Ti13Pt19N6 in Pm-3m / GGA-PBEsol / crystallographic density D_x: 14.49 g cm⁻³ / N(E_F): 0.73 per eV per atom
Zr3Ti3W4Se17S3 in P3 / r²SCAN+rVV10 / crystallographic density D_x: 6.25 g cm⁻³ / E_coh: 5.17 eV per atom / N(E_F): 0.059 per eV per atom
Ac5NaSe8 in I-4, tetragonal / r²SCAN+rVV10 / volume: 29.0 Å³ per atom
K6Rb6Cs2Si4Te3F24 in R-3m, rhombohedral / r²SCAN / compression modulus: 17 GPa